DFT results

| compound | system | method | remark | result |
|---|---|---|---|---|
| metal-ferroelectric-metal stack of (001)-oriented P4mm PbZr₀.₅Ti₀.₅O₃ and Ag(001) electrodes at zero bias | 17 cation planes thick, ending in (Zr,Ti)O2, ordered alloy, fcc Ag strained to fit the film, abrupt single-domain model | PBEsol on r2SCAN+rVV10 geometries | not checked against measurements; sensitive to the k-mesh; a band edge is near the Fermi level in r2SCAN+rVV10, so carriers may spill into the film | E_⊥ in the film (normal to the film plane, negative if opposing P) -4.5 MV/cm |
| NbN/Zn₀.₆₇Mg₀.₃₃O/NbN stack in short circuit ((0001)-oriented wurtzite film, N-terminated (111) electrodes) | 8-cation-plane alloy slab with ordered zigzag chains of the minor cation, NbN in the NaCl structure epitaxially strained to the slab, atomically abrupt contacts, no domain walls | PBEsol on r2SCAN+rVV10 geometries | not checked against measurements; an electrode reconstructed; a band edge is near the Fermi level in r2SCAN+rVV10, so carriers may spill into the film | E_⊥ in the film (normal to the film plane, negative if opposing P) 0.9 MV/cm |
| short-circuited capacitor of tetragonal P42/nmc Hf₀.₅Zr₀.₅O₂(100) with Ti-terminated TiN(111) electrodes | 8 cation planes thick, ordered alloy, clamped to the polar phase's lattice, pseudocubic indices, fourfold axis in the plane along the polar phase's long axis, rock-salt TiN strained to fit the film, abrupt single-domain model | RPBE on r2SCAN+rVV10 geometries | not checked against measurements | OOP electric field magnitude in the film 0.0 MV/cm |
| shorted metal-ferroelectric-metal structure of Pca2_1 Hf₀.₅Zr₀.₅O₂(001) with Nb(110) as top and bottom electrodes | film: 8 cation layers, ordered alloy, single domain, electrodes: BCC Nb strained to film, interfaces: abrupt, polarization reference: cubic fluorite | r2SCAN+rVV10 | not checked against measurements | E_⊥ in the film (normal to the film plane, negative if opposing P) -1.3 MV/cm |
| a shorted capacitor of wurtzite Al0.67Sc0.33N (0001) between Al(111) electrodes | 8 cation planes thick, ordered alloy with zigzag chains of the rarer cation, fcc Al strained to fit the film, abrupt single-domain model, with 1/3 N removed and 1/3 O added for each outermost cation at its top interface, polarized toward the top interface | TASK on r2SCAN+rVV10 geometries | not checked against measurements; an electrode reconstructed | E_⊥ in the film (normal to the film plane, negative if opposing P) -3.0 MV/cm |
| CoSi₂(001)/Pca2_1-HfO₂(001)/CoSi₂(001) junction in short circuit with Si termination of both electrodes | idealized single-domain stack with sharp interfaces, film of 8 cation planes, its in-plane lattice imposed on CoSi₂ (CaF2 prototype), polarization taken as the change from cubic fluorite | self-consistent HSE06 on r2SCAN+rVV10 geometries | not checked against measurements; the electrode is strained by up to 5.6%; a hybrid is unreliable in the metal | E_⊥ in the film (normal to the film plane, negative if opposing P) -0.5 MV/cm |
| metal-ferroelectric-metal stack of (001)-oriented P4mm KNbO₃ and Ag(001) electrodes at zero bias | 17 cation planes thick, ending in KO, fcc Ag strained to fit the film, abrupt single-domain model | PBEsol on r2SCAN+rVV10 geometries | not checked against measurements; sensitive to the k-mesh; carriers spilled into the film in r2SCAN+rVV10, so barriers and fields reflect a pinned band edge, not the interface | E_⊥ in the film (normal to the film plane, negative if opposing P) -2.0 MV/cm |
| HfN/AlN/HfN stack in short circuit ((0001)-oriented wurtzite film, Hf-terminated (111) electrodes) | single-domain film of 8 cation layers, sharp interfaces, rocksalt HfN electrodes strained to the film lattice | LDA on r2SCAN+rVV10 geometries | not checked against measurements | E_⊥ in the film (normal to the film plane, negative if opposing P) 8.8 MV/cm |